First-principles data

An O atom (neighbours Ga at 1.84 Å (which has 4 O), In at 2.09 Å (5 O), In at 2.13 Å (4 O); 2.38 Å from the defect) at an O vacancy (charge +1; the missing O was bonded to 2 In, 1 Ga and 1 Zn; nearest metals In at 1.8 Å, In at 2.1 Å, Ga at 2.1 Å, Zn at 2.7 Å and In at 3.1 Å) in amorphous InGaZnO4 was studied in r²SCAN (remark: not checked against measurements; a learned potential made the glass), where its isotropic hyperfine interaction constant of the ¹⁷O nucleus equals -67.0 MHz, its ¹⁷O HFC tensor principal value of least magnitude equals -52.0 MHz, its oxygen-17 principal hyperfine parameter A of intermediate magnitude equals -52.0 MHz and its ¹⁷O hyperfine tensor eigenvalue of greatest magnitude equals -97.0 MHz.